Simulation summary

crystal, symmetry, functional, remark, mixing energy relative to HfGeSi2O8 and HfGeTi2O8 in the I-4m2 structure [meV per atom]
HfGeTiSiO8, I-4m2, WC, doubtful: it includes the strain energy of another functional's geometry, 72.07